Computed values

Crystal & Case & Theory & Remark & Log10 of the rate constant in s⁻¹ (200 °C) & Log10 of the rate constant in s⁻¹ (300 °C) & Log10 of the rate constant in s⁻¹ (400 °C) \\
\hline
inward migration of Cl at the mixed Si/Ti-terminated (131) surface of C54-TiSi$_{2}$ & axes a < b < c, 1.4 Cl atoms/nm², from its most stable site on the surface to that 2.15 to 4.3 Å deep & RPBE + harmonic transition-state theory on rescaled rev-vdW-DF2 geometries and vibrations & not checked against measurements; rough, as the saddle is mainly a motion of other atoms; the saddle leads to a state with a displaced host atom & -59.8 & -47.3 & -38.6 \\